Within DFT-HSE06, Hf adatom on freestanding monolayer 1T-SnS₂ (remark: the same atoms are lower as another defect; such sites, shapes and spins missed their lab check) is found to have a height of the Hf atom above the sheet's outer atomic plane (charge +1) of 0.67 Å, a Bader charge of the Hf atom (charge +1) of 1.93 e, a net spin moment (charge 0) of 0.0 μB, a distance from the Hf atom to its nearest neighbour, S (charge 0) of 2.36 Å, a height of the Hf atom above the sheet's outer atomic plane (charge 0) of 0.63 Å and a Bader charge of the Hf atom (charge 0) of 1.91 e.
Within DFT-HSE06, the Hf adatom defect in free-standing monolayer MoTe₂ (2H phase) (remark: the same atoms are lower as another defect; such sites, shapes and spins missed their lab check) is found to have a height of the Hf atom above the sheet's outer atomic plane (charge +1) of 1.88 Å, a Bader charge of the Hf atom (charge +1) of 0.94 e, a distance from the Hf atom to its nearest neighbour, Te (charge 0) of 2.79 Å, a height of the Hf atom above the sheet's outer atomic plane (charge 0) of 1.81 Å, a Bader charge of the Hf atom (charge 0) of 0.89 e and a distance from the Hf atom to its nearest neighbour, Te (charge -1) of 2.79 Å.